First-principles data

With r2SCAN meta-GGA, we obtain for SrZnSbAs [#129] a share of sunlight that a flat surface absorbs of 52 %, a plasmonic quality −ε1/ε2 at 555 nm of 0.00, a reflectance at 555 nm of 25 %, a transmittance of daylight through a film 10 nm thick of 61 %, a contrast of the reflectance between polarisations at 555 nm of 12 points and a ratio of the second-greatest to the greatest of the three principal plasma energies of 1. Calculations on MgNiAl2 [#63] with r2SCAN meta-GGA yield a share of sunlight that a flat surface absorbs of 34 %, a plasmonic quality −ε1/ε2 at 532 nm of 0.00, a reflectance at 532 nm of 51 %, a transmittance of daylight through a film 10 nm thick of 24 % and a contrast of the reflectance between polarisations at 532 nm of 8 points.